First-principles data

[r2SCAN] BaZr0.762Sn0.238O3 (space group Pm-3m), random alloy: energy of formation = -3.34 eV per atom
[r2SCAN] AgGa0.367Al0.633O2 (space group R-3m), chemically disordered alloy: energy of formation = -1.90 eV per atom
[r2SCAN] CuMnTeO6 (space group P42nm): energy of formation = -1.28 eV per atom
[r2SCAN+U] SrV3O7 (space group Pmmn): energy of formation = -2.72 eV per atom
[r2SCAN] Ba3V0.2Nb1.8O8 (space group R-3m), chemically disordered alloy: energy of formation = -3.16 eV per atom
[r2SCAN] Cu2Cd0.917Mg0.083SiSe4 (space group Pmn21), chemically disordered alloy: energy of formation = -0.49 eV per atom
[r2SCAN] Ag6AuSn2 (space group C2/c): energy of formation = 0.04 eV per atom
[r2SCAN+rVV10] ZnSnSb1.5P0.5 (space group I-42d), chemically disordered alloy: energy of formation = -0.10 eV per atom